Computed values

Crystal, Symmetry, Case, Method, Remark, Result
trigonal Ga3InSe8Tl4, "P3m1, #156", -, r2SCAN+D3(BJ), -, lattice parameter a 3.957 Å; c 33.19 Å; theoretical density 6.544 g cm⁻³; average nearest-neighbor distance 2.603 Å; shortest bond length from In to its first coordination sphere 2.624 Å; maximum first-shell In–neighbour separation r_max 2.786 Å
BaPdSn2, Cmcm, -, r²SCAN, -, lattice parameter a 4.867 Å; b lattice parameter 19.58 Å; c 4.718 Å; theoretical density 7.109 g cm⁻³; average nearest-neighbor distance 2.934 Å
monoclinic Cu7Ni3, "Cm, #8", -, GGA-PBEsol, -, lattice parameter a 15.34 Å; b lattice parameter 2.479 Å; c 5.961 Å; theoretical density 9.380 g cm⁻³; average nearest-neighbor distance 2.468 Å; β (conventional cell) 104.1 °
tetragonal CCu3S4, "I-42m, #121", +1% [001] uniaxial strain, r²SCAN, -, lattice parameter a 5.007 Å; c 9.812 Å; theoretical density 4.467 g cm⁻³; average nearest-neighbor distance 2.014 Å; shortest bond length from S to its first coordination sphere 1.862 Å; maximum first-shell S–neighbour separation r_max 1.862 Å
monoclinic F6NNbO2, "C2/m, #12", -, r2SCAN+D3(BJ), doubtful, lattice parameter a 8.866 Å; b lattice parameter 5.983 Å; c 4.979 Å; average nearest-neighbor distance 1.673 Å; maximum first-shell F–neighbour separation r_max 1.911 Å
orthorhombic Ce2In2La, "Imm2, #44", -1.6% [100] uniaxial strain, GGA-PBEsol, -, lattice parameter a 4.594 Å; b lattice parameter 7.372 Å; c 8.423 Å; theoretical density 7.554 g cm⁻³; average nearest-neighbor distance 2.942 Å; shortest bond length from La to its first coordination sphere 3.209 Å
Ti2In3, Fdd2, -, r²SCAN, -, lattice parameter a 10.16 Å; b lattice parameter 14.20 Å; c 5.559 Å; theoretical density 7.290 g cm⁻³; average nearest-neighbor distance 2.885 Å
Ni2Co7, Immm, -, GGA-PBEsol, -, lattice parameter a 2.445 Å; b lattice parameter 3.472 Å; c 22.06 Å; theoretical density 9.397 g cm⁻³; average nearest-neighbor distance 2.443 Å; shortest bond length from Co to its first coordination sphere 2.439 Å